Simulation summary

Compound & System & Method & Remark & Infrared intensity (per cell, summed over both in-plane directions) [km/mol] \\
\hline
OH-terminated amorphous SiO$_2$ (4.1 OH nm⁻²) & band of the antisymmetric deformation of SiH3 bonded to O (2 modes per cell) at the reacting site after the step O-H* + SiH3(NiPr2) → O-SiH3* + HNiPr2, computational cell 1.5 nm² in area & PBEsol & not checked against measurements; one small patch, and a learned potential made the glass; the product may have lower forms; rough, from few k-points & 95 \\